Computed values

Formula, Case, Functional, Remark, Ligand-uptake reaction energy [eV]
amorphous HfF4 (a-HfF4), "reaction Hf* + F* + H(Me2amd)(g) → Hf(Me2amd)* + HF(g) (Me2amd = N,N'-dimethylacetamidinate) at a top Hf atom (originally bonded to 6 F), 1.39 nm² supercell", HSE06-D3(BJ)//r2SCAN+rVV10, not checked against measurements; one site of one small amorphous model, -0.62